DFT results

compound & symmetry & method & remark & ΔE$_{mix}$ vs. F$\bar{4}$3m CuInAl$_{4}$O$_{8}$ and F$\bar{4}$3m CuInGa$_{4}$O$_{8}$ [meV/atom] \\
\hline
CuInAl$_{3}$GaO$_{8}$ & R3m, rhombohedral & BEEF-vdW & doubtful: it includes the strain energy of another functional's geometry & 3.178 \\